First-principles data

Calculations on a nitrogen substitutional on selenium (site 3 of 3) in a sheet of In8Te2Se3S3 (1 in 6) with hybrid DFT (HSE06) (remark: doubtful) yield a theoretical largest energy gap near the Fermi level of 1.100 eV.